Computed values

We ran r2SCAN meta-GGA on SrLa2Ir (R-3m) and found that its ε1 at 633 nm is -5.5 and its ε2 at 633 nm is 6.9.
We ran r2SCAN meta-GGA on La11Mg9Co4 (Cmmm) and found that its La-5d N(EF) per eV per La atom is 1.04, its La-4f N(EF) per eV per La atom is 0.084 and its Co-3d N(EF) per eV per Co atom is 0.23.